DFT results

Q: What does optB88-vdW//r²SCAN+rVV10 give for the reaction Ru(dmbd)(CO)3 → Ru(dmbd)(CO)2* + CO (Ru(dmbd)(CO)3 = tricarbonyl(2,3-dimethylbutadiene)ruthenium) on fully OH-covered 4H-SiC(0001) with one OH on each top Si site (surface cell area 0.98 nm²) (remark: r2SCAN+rVV10 missed its lab check on barriers; from a constrained structure, not a true saddle; on the hexagonally stacked one of this polytype's two terraces)?
A: The surface reaction barrier starting from the adsorbed state is 1.90 eV and the energy of the transition state with respect to the separated reactants is 1.15 eV.

Q: What does transition-state theory on rev-vdW-DF2//r²SCAN+rVV10 give for MoCl5 adsorbed on a full inhibitor layer of benzoic acid (bound by PhCOOH → C7H5O2* + ½ H2; 2.0 per nm²), less one molecule per cell, on bare Mo(110) surface (surface cell area 1.54 nm²) (remark: not checked against measurements; the adsorbed precursor has a lower state, perhaps behind a barrier; with estimated vibrations)?
A: The Arrhenius Ea for molecular desorption at 400 °C is 6.06 eV, the base-10 logarithm of the rate constant for desorption of the intact molecule in s⁻¹ at 250 °C is -40.3, the base-10 logarithm of the rate constant for desorption of the intact molecule in s⁻¹ at 400 °C is -27.3 and the base-10 logarithm of the rate constant for desorption of the intact molecule in s⁻¹ at 550 °C is -19.1.

Q: What does transition-state theory on rev-vdW-DF2//r²SCAN+rVV10 give for the reaction [C4H3S]* + Mo(CO)6 → [C4H3S]Mo(CO)5* + CO at a full inhibitor layer of thiophene (bound by thiophene → C4H3S* + ½ H2; 3.9 per nm²), less one molecule per cell, on clean TiN(100) surface (supercell area 1.78 nm², p_gas = 10 Pa) (remark: not checked against measurements; from a constrained structure, not a true saddle; with estimated vibrations)?
A: The log10 of the net rate per site in s⁻¹ at 150 °C, ignoring competing reactions is -15.1, the log10 of the net rate per site in s⁻¹ at 250 °C, ignoring competing reactions is -12.6 and the log10 of the net rate per site in s⁻¹ at 350 °C, ignoring competing reactions is -10.9.

Q: What does transition-state theory on optB88-vdW//r²SCAN+rVV10 give for tetrakis(dimethylamido)hafnium adsorbed on a full inhibitor layer of imidazole (bound by imidazole + OH* → C3H3N2* + H2O; 3.3 per nm²), less one molecule per cell, on amorphous HfO2 with 6.7 OH per nm² (1.19 nm² cell, gas at 10 Pa) (remark: not checked against measurements; a better pose may have been missed; one patch of a glass that a learned potential made; with estimated vibrations)?
A: The log₁₀ of the equilibrium fractional surface coverage of the undissociated molecule at 250 °C, reactions excluded is -1.4.

Q: What does r²SCAN+rVV10 give for the reaction Si-H* + NiCp2 → Si-Ni(C5H5)* + CpH (NiCp2 = bis(cyclopentadienyl)nickel) on H/Si(100)-(2×1) at one H per dimer atom (surface cell area 1.18 nm²)?
A: The Ni-Si distance of the bond formed in the reaction, in the product geometry is 2.28 Å.

Q: What does transition-state theory on optB88-vdW//r²SCAN+rVV10 give for the reaction MoCl5 → MoCl4* + Cl* at a full inhibitor layer of octylphosphonic acid (bound by OctPO3H2 → PC8H18O3* + ½ H2; 5.4 per nm²), less one molecule per cell, on bare W(110) surface (supercell area 1.48 nm², p_gas = 10 Pa) (remark: not checked against measurements; an inhibitor lifts off the surface, over an unknown barrier; from a constrained structure, not a true saddle; includes a rearrangement of the surface; other bonds change too; the adsorbed precursor is ionized, so this holds only at about one per cell; the inhibitors move aside, over an unknown barrier; the reference layer relaxed to a lower form; the top may be a constrained point on the way into the layer; the top may be too high; with estimated vibrations)?
A: The activation energy for reaction out of the adsorbed state from the Arrhenius equation at 400 °C is 1.49 eV and the log10[k(400 °C)/s⁻¹] for the adsorbed precursor state reacting is 0.6.

Q: What does transition-state theory on optB88-vdW//r²SCAN+rVV10 give for H2 adsorbed on AlN(0001), with NH2 on three in four of the top Al atoms and NH3 on the rest, carrying the product of Ru(PhEt)(Et-chd) → Ru(PhEt)* + Et-chd (1.00 nm² cell, gas at 10 Pa) (remark: not checked against measurements; includes a rearrangement of the surface; the polar slab has an unscreened field; the precursor's own reaction is doubtful)?
A: The log₁₀ of the equilibrium fractional surface coverage of the undissociated molecule at 250 °C, reactions excluded is -6.5.

Q: What does transition-state theory on optB88-vdW//r²SCAN+rVV10 give for the reaction CoCp2 → C10H9Co* + H* (by C-H scission; CoCp2 = bis(cyclopentadienyl)cobalt) at a full inhibitor layer of acetylacetone (enol) (bound by Hacac → C5H7O2* + ½ H2; 2.5 per nm²) on bare Ru(0001) surface (supercell area 1.57 nm², p_gas = 10 Pa) (remark: not checked against measurements; an unconfirmed saddle; assumes that the H is carried off; the inhibitors move aside, over an unknown barrier; with estimated vibrations)?
A: The log10 of the net rate per site in s⁻¹ at 150 °C, ignoring competing reactions is 0.6, the log10 of the net rate per site in s⁻¹ at 250 °C, ignoring competing reactions is 0.5 and the log10 of the net rate per site in s⁻¹ at 350 °C, ignoring competing reactions is 0.3.

Task: estimate the rev-vdW-DF2//r²SCAN+rVV10 result for the reaction [C4H9S]* + Ru(acac)2(CO)2 → acac* + [C4H9S]Ru(acac)(CO)2 (Ru(acac)2(CO)2 = bis(acetylacetonato)dicarbonylruthenium) at a full inhibitor layer of butanethiol (bound by BuSH → C4H9S* + ½ H2; 6.1 per nm²) on bare Cu(111) (1.48 nm² cell) (remark: not checked against measurements; a structure isn't fully relaxed; a surface atom is drawn up, over an unknown barrier; an inhibitor lifts off the surface, over an unknown barrier; from a constrained structure, not a true saddle).
Answer: energy of the transition state with respect to the separated reactants 3.73 eV and surface reaction barrier starting from the adsorbed state 4.09 eV

Q: What does r²SCAN+rVV10 give for the reaction Ru(tmm)(CO)3 → C7H5O3Ru* + H* (by C-H scission, and then H2O leaves to the gas; Ru(tmm)(CO)3 = tricarbonyl(trimethylenemethane)ruthenium) at a full inhibitor layer of 3-hexyne (bound by hexyne + H* → C6H11*; 2.8 per nm²) on wurtzite CoO(0001) with 5.7 bridging OH per nm² (a model of cobalt's native oxide) (1.40 nm² cell) (remark: an unconfirmed saddle)?
A: The H–O distance of the forming or breaking bond in the activated complex is 1.23 Å, the C–Co distance of the forming or breaking bond in the activated complex is 2.08 Å, the C–H distance of the forming or breaking bond in the activated complex is 1.40 Å and the O–Co distance of the forming or breaking bond in the activated complex is 2.82 Å.

Task: estimate the RPBE//r²SCAN+rVV10 result for the reaction Ru(EtCp)2 → C14H17Ru* + H* (by C-H scission; Ru(EtCp)2 = bis(ethylcyclopentadienyl)ruthenium) on clean NiAl(110) surface (surface cell area 0.92 nm²) (remark: not checked against measurements).
Answer: reaction energy with the products still adsorbed, referenced to the separated reactants 1.29 eV

Q: What does HSE06-D3(BJ)//r²SCAN+rVV10 give for the reaction Hf(OtBu)4 → Hf(OtBu)3* + OtBu* (opening one of the surface's Si-N bonds; Hf(OtBu)4 = tetrakis(tert-butoxo)hafnium) on amorphous Si3N4 with 4.3 × 10¹⁴ F/cm² and 4.3 × 10¹⁴ NH/cm² (surface cell area 1.16 nm²) (remark: r2SCAN+rVV10 missed its lab check on barriers; a higher saddle may lie on the way; crowded by its periodic images; its edge-sharing tetrahedra may be unusually reactive; one patch of a glass that a learned potential made; the slab has a lower form)?
A: The surface reaction barrier starting from the adsorbed state is 0.67 eV and the energy of the transition state with respect to the separated reactants is -0.71 eV.

Task: estimate the optB88-vdW//r²SCAN+rVV10 result for the reaction Ru(C6H6)* + H2 → Ru(H2)* + C6H6 (with the co-reactant's H-H bond parted) on hydroxylated monoclinic ZrO2(-111), with 4.5 bridging OH per nm², carrying the product of Ru(C6H6)(chd) → Ru(C6H6)* + chd (surface cell area 1.33 nm²) (remark: not checked against measurements; a lower path may exist).
Answer: surface reaction barrier starting from the adsorbed state 0.73 eV and energy of the transition state with respect to the separated reactants 0.56 eV

Task: estimate the transition-state theory on HSE06-D3(BJ)//r²SCAN+rVV10 result for H2 adsorbed on a full inhibitor layer of aniline (bound by aniline + OH* → C6H6N* + H2O; 2.7 per nm²) on native oxide of molybdenum, modeled as amorphous MoO3 with 4.1 OH per nm² (supercell area 1.46 nm², p_gas = 10 Pa) (remark: r2SCAN+rVV10 missed its lab check on layers' densities and losses; one patch of a glass that a learned potential made).
Answer: log₁₀ of the equilibrium fractional surface coverage of the undissociated molecule at 250 °C, reactions excluded -7.0

Task: estimate the r²SCAN+rVV10 result for MoO2Cl2 adsorbed on a full inhibitor layer of (dimethylamino)dimethyl(octyl)silane (bound by SiMe2(nOct)(NMe2) + H* → SiC10H23* + C2H7N; 2.8 per nm²) on amorphous SiO2 with 4.1 OH per nm² (1.45 nm² cell) (remark: one patch of a glass that a learned potential made; the slab has a lower form).
Answer: minimum interatomic distance between O of the adsorbed molecule and H of the inhibitor layer 2.52 Å, elevation of the precursor's Mo above the highest non-hydrogen atom of the undisturbed layer -3.8 Å and net Bader charge of the adsorbed molecule -0.02 e

Q: What does optB88-vdW//r²SCAN+rVV10 give for the reaction Ru(tmm)(CO)3 → C7H5O3Ru* + H* (by C-H scission; Ru(tmm)(CO)3 = tricarbonyl(trimethylenemethane)ruthenium) on bare Rh(111) surface (surface cell area 0.99 nm²) (remark: not checked against measurements; its electronic state is in doubt; other bonds change too; r2SCAN+rVV10's magnetism here may be an artefact)?
A: The E(adsorbed products) − E(separated reactants), with the surface annealed is -3.31 eV.